First-principles data

Q: What does DFT-PBEsol give for Tl2In3Br3I2 (C2/m)?
A: The bulk modulus B is 16 GPa.